Computed values

Within r²SCAN, triclinic RhAgF₆ [P1̄, no. 2] is found to have an atomic volume of 13 A^3/atom.
Within r²SCAN, Rb2LiCuO2 [I4/mmm] is found to have an atomic volume of 21 A^3/atom.
Within r²SCAN, hexagonal MoVSc₂C₄ [P6̄m2, no. 187] is found to have a max. atomic moment of 0.06 μB, a saturation magnetization of 0.01 T, a modulus of the electron spin polarization P(EF) of 8 % and a ferromagnetic stabilization energy relative to the lowest competing magnetic order of -1 meV per magnetic atom.
Within r²SCAN, cubic Ir₄ScGd [F4̄3m, no. 216] is found to have a formation energy of -0.8 eV atom⁻¹.
Within r²SCAN, hexagonal Sn₅NbLa₃ [P6₃/mcm, no. 193] is found to have a formation energy of -0.7 eV atom⁻¹.
Within r²SCAN+rVV10, tetragonal LiBH₄ [P4₂/nmc, no. 137] is found to have an atomic volume of 7 A^3/atom.
orthorhombic Pd₄NiKAs₃ [Cmcm, no. 63] was studied in r²SCAN, where its D_calc equals 7.73 g/cm^3, its cohesive energy equals 3.84 eV atom⁻¹ and its electronic density of states at the Fermi level N(EF) equals 0.473 per eV per atom.
Within r²SCAN+rVV10, trigonal MoAlCl₆ [P3̄1m, no. 162] is found to have a magnetic moment per atom of 0.0 Bohr magnetons per atom.